Formula, System, Theory, Remark, "Bader charge transfer from defect to electrode, in electrons gained by the electrode", QTAIM atomic charge of Nb [e]
Nb on Al's site in a stack of amorphous Al2O3 between TiN(001) electrodes with 5.2 more O per nm², "2.2 Å from the electrode's outer plane at interface 1, at a site bonded to 1 N + 5 O, 8.6×10¹³ per cm²", PBEsol, one site in one model, 0.60, 2.65